rhombohedral Bi2GeTe4(0001) with an α-Ga(001) overlayer
functional: r2SCAN+rVV10 with HSE06 band edges
remark: this method failed a lab check: a barrier's change between two metals on one substrate
Schottky barrier to the valence band: 0.955 eV

Ni(111) deposited on LiF(001) (rock salt structure)
functional: r2SCAN+rVV10
film–substrate separation: 2.60 Å

Pm-3m Na3OCl(100) on I-43m Ca4Al6O13(100)
functional: r2SCAN+rVV10
ideal work of separation: 1.53 J/m^2
shortest interatomic distance across the interface: 1.74 Å
interface dipole potential step ΔV: 1.61 eV

tetragonal BiOI(001)/cubic Ge(100) interface, coincidence cell 2
functional: r2SCAN+rVV10 with HSE06 band edges
valence band offset of BiOI with respect to Ge: -2.47 eV
conduction band offset of BiOI with respect to Ge: -1.13 eV